First-principles data

1. wurtzite cadmium sulphide (P6<sub>3</sub>mc), Sb on the S site (Sb<sub>S</sub>), in the growth that favours it most, with chemical potentials relative to the elements of -0.16 eV for Sb and -1.57 eV for S: r2SCAN+rVV10 with HSE06 band edges (remark: not checked against measurements) defect formation energy ΔH<sub>D</sub>,q (q = +2, E<sub>F</sub> = E<sub>V</sub>) 0.66 eV, defect formation energy ΔH<sub>D</sub>,q (q = +1, E<sub>F</sub> = E<sub>V</sub>) 0.87 eV, defect formation energy ΔH<sub>D</sub>,q (q = -1, E<sub>F</sub> = E<sub>V</sub>) 2.82 eV
2. GaN (gallium(III) nitride), K interstitial (K<sub>i</sub>), in the growth that favours it most, with chemical potentials relative to the elements of -0.18 eV for K: r2SCAN with HSE06 band edges + a hydrogenic model with r2SCAN's band mass (remark: a lower state may be missing; not checked against measurements) defect formation energy ΔH<sub>D</sub>,q (q = 0, E<sub>F</sub> = E<sub>V</sub>) 9.11 eV
3. C (Fd-3m), S on C's site, in the growth that favours it most, with chemical potentials relative to the elements of 0 eV for S and 0.12 eV for C: r2SCAN with HSE06 band edges (remark: an unsure finite-size correction; not checked against measurements) defect formation energy ΔH<sub>D</sub>,q (q = +2, E<sub>F</sub> = E<sub>V</sub>) 4.86 eV
4. InP (indium(III) phosphide), As on the P site (As<sub>P</sub>), in the growth that favours it most, with chemical potentials relative to the elements of -0.02 eV for As and 0 eV for P: r2SCAN+rVV10 with HSE06 band edges (remark: not checked against measurements) defect formation energy ΔH<sub>D</sub>,q (q = 0, E<sub>F</sub> = E<sub>V</sub>) 0.04 eV, E<sub>form</sub> (E<sub>F</sub> at midgap) 0.04 eV
5. LiNbO3-type lithium tantalate, N interstitial (N<sub>i</sub>), in the growth that favours it most, with chemical potentials relative to the elements of -1.03 eV for N: r2SCAN with HSE06 band edges (remark: a lower state may be missing; not checked against measurements) defect formation energy ΔH<sub>D</sub>,q (q = -3, E<sub>F</sub> = E<sub>V</sub>) 17.03 eV, E<sub>form</sub> (E<sub>F</sub> at midgap) 5.45 eV
6. rutile stannic oxide (P4<sub>2</sub>/mnm), Co on the Sn site (Co<sub>Sn</sub>), in the growth that favours it most, with chemical potentials relative to the elements of -1.77 eV for Co and -3.41 eV for Sn: r2SCAN with HSE06 band edges (remark: a lower state may be missing; not checked against measurements) defect formation energy ΔH<sub>D</sub>,q (q = +3, E<sub>F</sub> = E<sub>V</sub>) 1.52 eV
7. 2H-WS2 (P63/mmc), Ta on W's site, in the growth that favours it most, with chemical potentials relative to the elements of -3.17 eV for Ta and -2.29 eV for W: r2SCAN+rVV10 with HSE06 band edges + a hydrogenic model with r2SCAN's band mass (remark: not checked against measurements) defect formation energy ΔH<sub>D</sub>,q (q = 0, E<sub>F</sub> = E<sub>V</sub>) 0.12 eV
8. 3C-silicon carbide (F-43m), Bi on the Si site (Bi<sub>Si</sub>), in the growth that favours it most, with chemical potentials relative to the elements of 0 eV for Bi and -0.59 eV for Si: r2SCAN with HSE06 band edges (remark: not converged with the cell's size; not checked against measurements) defect formation energy ΔH<sub>D</sub>,q (q = +1, E<sub>F</sub> = E<sub>V</sub>) 3.32 eV, E<sub>form</sub> (E<sub>F</sub> at midgap) 4.44 eV